According to r2SCAN with semicore states, an O atom (bonded to 2 In and 1 Ga at 1.82 to 2.12 Å) in InGaZnO4 in the amorphous phase (pristine, quenched model 1) (remark: such values missed their lab check; a learned potential made the glass) has a quadrupole coupling C_Q of ¹⁷O of 3.97 MHz. At the r2SCAN on r2SCAN+rVV10 geometries level, a surface O atom (bonded to H and Si, and to Hf of the adsorbate; donating an H bond to O; level with the adsorbate-free surface's top heavy atom) beside intact adsorbed HfI4 on α-cristobalite SiO2(101) surface with 4.9 single silanol groups per nm² (surface coverage 0.61 nm⁻²) shows a Bader charge of O (ground state) of -1.50 e and a Bader charge of O (with the core hole, counting its charge) of -0.93 e.